Simulation summary

Compound  Case  Theory  Remark  Result
bare (110) face of tungsten  reaction [C4H9S]* + Hf(MeCp)2Me(OMe) → Me* + [C4H9S]Hf(MeCp)2(OMe) (Hf(MeCp)2Me(OMe) = methoxo(methyl)bis(methylcyclopentadienyl)hafnium) at a full inhibitor layer of butanethiol (bound by BuSH → C4H9S* + ½ H2; 6.1 per nm²), 1.48 nm² supercell  rev-vdW-DF2//r2SCAN+rVV10  not checked against measurements; an inhibitor lifts off the surface, over an unknown barrier; from a constrained structure, not a true saddle  transition-state energy (relative to the separated reactants) 8.55 eV; activation barrier (from the adsorbed state) 9.04 eV
Co native oxide surface model: wurtzite CoO(0001), 5.7 OH/nm², all bridging  reaction Ru(tmm)(CO)3 → C7H5O3Ru* + H* (by C-H scission, and then H2O leaves to the gas; Ru(tmm)(CO)3 = tricarbonyl(trimethylenemethane)ruthenium) at a full inhibitor layer of butylphosphonic acid (bound by BuPO3H2 → PC4H10O3* + H*; 2.8 per nm²), less one molecule per cell,, 1.40 nm² supercell  rev-vdW-DF2//r2SCAN+rVV10  not checked against measurements; from a constrained structure, not a true saddle; the highest top is that of the by-product's leaving; the true top may be higher; this method nearly closes the oxide's gap  transition-state energy (relative to the separated reactants) 1.17 eV; activation barrier (from the adsorbed state) 2.00 eV; energy of an earlier top, at which the bonds change (relative to the separated reactants) 0.52 eV
clean TiN(100) surface  Mo(CO)6 adsorbed on a full inhibitor layer of benzotriazole (bound by benzotriazole → C6H4N3* + ½ H2; 5.0 per nm²), lateral cell area 1.78 nm², under 10 Pa of gas  transition-state theory on rev-vdW-DF2//r2SCAN+rVV10  not checked against measurements; with estimated vibrations  log10 of the equilibrium fractional coverage by the intact molecule, ignoring reactions (250 °C) -10.3
methylated amorphous SiO₂ as a model for SiOCH, with 2.8 Si–CH₃ nm⁻² and 1.4 OH nm⁻²  reaction Ru(tmm)(CO)3 → Ru(tmm)(CO)2* + CO (Ru(tmm)(CO)3 = tricarbonyl(trimethylenemethane)ruthenium) at a full inhibitor layer of (tert-butyl)(dimethylamino)dimethylsilane (bound by SiMe2(tBu)(NMe2) + H* → SiC6H15* + C2H7N; 0.7 per nm²), lateral cell area 1.45 nm², under 10 Pa of gas  transition-state theory on HSE06-D3(BJ)//r2SCAN+rVV10  not checked against measurements; a spectator ligand has slipped on or left its metal; from a constrained structure, not a true saddle; one patch of a glass that a learned potential made; the constraint may raise the top; the slab may have a lower form; the true top may be higher; with estimated vibrations  log10 of the net rate per site in s⁻¹, ignoring competing reactions (150 °C) -22.4; log10 of the net rate per site in s⁻¹, ignoring competing reactions (250 °C) -18.2; log10 of the net rate per site in s⁻¹, ignoring competing reactions (350 °C) -15.4
a-HfO₂ slab with 6.7 surface OH per nm²  reaction C6H4N3* + H* → benzotriazole at a full inhibitor layer of benzotriazole (bound by benzotriazole + OH* → C6H4N3* + H2O; 4.2 per nm²), 1.19 nm² supercell  transition-state theory on ωB97M-V//r2SCAN+rVV10  r2SCAN+rVV10 missed its lab check on layers' densities and losses; one patch of a glass that a learned potential made  Arrhenius activation energy of the forward reaction (250 °C) 0.44 eV; log10 of the rate constant of the forward reaction in s⁻¹ (250 °C) 8.2; log10 of the reverse rate constant in s⁻¹ (250 °C) 10.4; Arrhenius activation energy of desorption of the gaseous product (250 °C) 1.05 eV; log10 of the rate constant of desorption of the gaseous product in s⁻¹ (250 °C) 7.3
bare Ru(0001)  bis(hexafluoroacetylacetonato)copper adsorbed, 1.57 nm² cell  RPBE//r2SCAN+rVV10  not checked against measurements; crowded by its periodic images; the adsorbed molecule has a nearly broken bond  molecular adsorption energy (negative if bound) -0.02 eV
bare (111) face of copper  bis(ethylcyclopentadienyl)ruthenium adsorbed on a full inhibitor layer of imidazole (bound by imidazole → C3H3N2* + ½ H2; 6.1 per nm²), 1.48 nm² supercell  rev-vdW-DF2//r2SCAN+rVV10  not checked against measurements  molecular adsorption energy (negative if bound) -0.59 eV
a-Si₃N₄ surface bearing 4.3 NH₂ groups and 4.3 NH groups per nm²  MoO2Cl2 adsorbed on a full inhibitor layer of octylphosphonic acid (bound by OctPO3H2 + NH2* → PC8H18O3* + NH3; 4.3 per nm²), 1.16 nm² supercell  r2SCAN+rVV10  not checked against measurements; one patch of a glass that a learned potential made; the slab has a lower form  molecular adsorption energy (negative if bound) -0.39 eV
Co(0001), with a full layer of H in fcc hollows  reaction Ru(EtCp)2 → Ru(EtCp)* + EtCp* (Ru(EtCp)2 = bis(ethylcyclopentadienyl)ruthenium), 0.84 nm² cell  rev-vdW-DF2//r2SCAN+rVV10  r2SCAN+rVV10 missed its lab check on barriers; a higher saddle may lie on the way; an unconfirmed saddle; crowded by its periodic images  activation barrier (from the adsorbed state) 2.29 eV
bare (111) face of platinum  reaction MoCl5 → MoCl4* + Cl* at a full inhibitor layer of butanethiol (bound by BuSH → C4H9S* + ½ H2; 5.4 per nm²), less one molecule per cell,, lateral cell area 1.67 nm², under 10 Pa of gas  transition-state theory on r2SCAN+rVV10  not checked against measurements; from a constrained structure, not a true saddle; the inhibitors move aside, over an unknown barrier; the product can fall back, so it assumes a further step that takes 1 s; with estimated vibrations  log10 of the net rate per site in s⁻¹, ignoring competing reactions (250 °C) -0.4; log10 of the net rate per site in s⁻¹, ignoring competing reactions (400 °C) -1.9; log10 of the net rate per site in s⁻¹, ignoring competing reactions (550 °C) -4.0
Ru(0001) surface covered by disordered RuO₂ with 3.8 OH/nm² (Ru native-oxide model)  bis(ethylcyclopentadienyl)ruthenium adsorbed, 1.57 nm² supercell  r2SCAN+rVV10  one patch of a glass that a learned potential made  change in the cell's dipole moment on adsorption (positive if its positive end points outward) 0.61 e Å; change in work function on adsorption -0.69 eV; zero-point correction to the adsorption energy 0.02 eV; harmonic entropy of adsorption (250 °C, 1 bar) -181 J/(mol K)
clean (100) surface of copper in comparison with amorphous SiO₂ bearing 4.1 OH per square nanometer  initial uptake of tricarbonyl(trimethylenemethane)ruthenium with no inhibitor, gas-phase precursor at a pressure of 10 Pa  transition-state theory on rev-vdW-DF2//r2SCAN+rVV10 (no better than guessing on published processes)  this method missed its lab check on sticking probabilities; first steps on ideal surfaces, not a film's selectivity; one patch of a glass that a learned potential made; the limits are for a further step that takes 1 s or no time; the reference surface relaxed to a lower form; the slab has a lower form; this approach missed its lab check on selectivity; uptake on Cu(100) may be too high  lower limit of log10 of the uptake rate on Cu(100) over that on SiO2 (250 °C) 4.9; lower limit of log10 of the uptake rate on Cu(100) over that on SiO2 (350 °C) 2.3; upper limit of log10 of the uptake rate on Cu(100) over that on SiO2 (250 °C) 10.0; upper limit of log10 of the uptake rate on Cu(100) over that on SiO2 (350 °C) 10.7